Computed values

trigonal In$_3$Ga$_3$As$_4$P$_2$ (space group P3m1, #156); r²SCAN (remark: without LO-TO splitting); top zone-centre optical mode: 359 cm-1